According to r2SCAN+DMFT at 600 K with no U on the anions, HfTa2N in P4/nmm has a ratio of DMFT to DFT optical spectral weight up to 0.5 eV of 97 %, a visible light transmittance of a 10 nm film (DMFT) of 28.9 %, a fraction of incident solar energy absorbed by the flat metal surface in DMFT of 36 %, a DMFT absorption coefficient at 633 nm of 71.1 per μm, a reflectivity at 633 nm (DMFT) of 62 % and an energy gap of the paramagnetic phase in the DMFT optical-response calculation of 0.0 eV.
At the r2SCAN+DMFT at 600 K with no U on the anions level, ordered Hf0.25Ti0.75N in Cmmm, #65 shows a ratio of DMFT to DFT optical spectral weight up to 0.5 eV of 92 %, a DMFT luminous transmittance of a 10 nm thick metallic film of 69 %, an α_sol (flat surface, DMFT) of 25.4 %, a DMFT absorption coefficient at 5000 nm of 71.3 per μm, a reflectivity at 5000 nm (DMFT) of 97 % and an energy gap of the paramagnetic phase in the DMFT optical-response calculation of 0.0 eV.
At the r2SCAN+DMFT at 600 K with no U on the anions level, Al2VO5 in Cmcm, #63 (remark: as a metal, which may be false) shows a ratio of DMFT to DFT optical spectral weight up to 0.5 eV of 8 %, a DMFT luminous transmittance of a 10 nm thick metallic film of 94 %, a fraction of incident solar energy absorbed by the flat metal surface in DMFT of 88 %, a DMFT absorption coefficient at 633 nm of 1.2 per μm, a reflectivity at 633 nm (DMFT) of 12 % and a calculated paramagnetic bandgap Eg in the dynamical mean-field theory optics calculation of 0.0 eV.
At the r2SCAN+DMFT at 600 K with no U on the anions level, SrNiN in Pnma, #62 shows a ratio of DMFT to DFT optical spectral weight up to 0.5 eV of 90 %, a DMFT luminous transmittance of a 10 nm thick metallic film of 66 %, an α_sol (flat surface, DMFT) of 67.5 %, a DMFT absorption coefficient at 5000 nm of 16.4 per μm, a reflectivity at 5000 nm (DMFT) of 64 % and an energy gap of the paramagnetic phase in the DMFT optical-response calculation of 0.0 eV.
According to r2SCAN+DMFT at 600 K with no U on the anions, α-TiO in C2/m has a ratio of DMFT to DFT optical spectral weight up to 0.5 eV of 107 %, a DMFT luminous transmittance of a 10 nm thick metallic film of 45 %, an α_sol (flat surface, DMFT) of 45 %, a DMFT absorption coefficient at 5000 nm of 13.3 per μm, a reflectivity at 5000 nm (DMFT) of 67 % and an energy gap of the paramagnetic phase in the DMFT optical-response calculation of 0.0 eV.
According to r2SCAN+DMFT at 600 K with no U on the anions, ordered Hf0.5Ti2.5N2 in C2/m, #12 has a ratio of DMFT to DFT optical spectral weight up to 0.5 eV of 98 %, a DMFT luminous transmittance of a 10 nm thick metallic film of 28 %, an α_sol (flat surface, DMFT) of 42.4 %, a DMFT absorption coefficient at 5000 nm of 30.1 per μm, a reflectivity at 5000 nm (DMFT) of 87 % and an energy gap of the paramagnetic phase in the DMFT optical-response calculation of 0.0 eV.
According to r2SCAN+DMFT at 600 K with no U on the anions, BaNiN in Pnma, #62 has a ratio of DMFT to DFT optical spectral weight up to 0.5 eV of 87 %, a DMFT luminous transmittance of a 10 nm thick metallic film of 63 %, an α_sol (flat surface, DMFT) of 67.6 %, a DMFT absorption coefficient at 5000 nm of 16.4 per μm, a reflectivity at 5000 nm (DMFT) of 66 % and an energy gap of the paramagnetic phase in the DMFT optical-response calculation of 0.0 eV.
At the r2SCAN+DMFT at 600 K with no U on the anions level, ScTiN2 in R-3m shows a ratio of DMFT to DFT optical spectral weight up to 0.5 eV of 97 %, a visible light transmittance of a 10 nm film (DMFT) of 74.6 %, a fraction of incident solar energy absorbed by the flat metal surface in DMFT of 45 %, a DMFT absorption coefficient at 633 nm of 28.2 per μm, a reflectivity at 633 nm (DMFT) of 37 % and an energy gap of the paramagnetic phase in the DMFT optical-response calculation of 0.0 eV.
According to r2SCAN+DMFT at 600 K with no U on the anions, Ti8N5 in P-4m2, #115 has a ratio of DMFT to DFT optical spectral weight up to 0.5 eV of 96 %, a DMFT luminous transmittance of a 10 nm thick metallic film of 27 %, an α_sol (flat surface, DMFT) of 41 %, a DMFT absorption coefficient at 5000 nm of 29.1 per μm, a reflectivity at 5000 nm (DMFT) of 86 % and an energy gap of the paramagnetic phase in the DMFT optical-response calculation of 0.0 eV.
According to r2SCAN+DMFT at 600 K with no U on the anions, perovskite MnVO3 in Pnma, #62 (remark: as a metal, which may be false) has a ratio of DMFT to DFT optical spectral weight up to 0.5 eV of 35 %, a DMFT luminous transmittance of a 10 nm thick metallic film of 70 %, a fraction of incident solar energy absorbed by the flat metal surface in DMFT of 77 %, a DMFT absorption coefficient at 633 nm of 18.6 per μm, a reflectivity at 633 nm (DMFT) of 20 % and a calculated paramagnetic bandgap Eg in the dynamical mean-field theory optics calculation of 0.0 eV.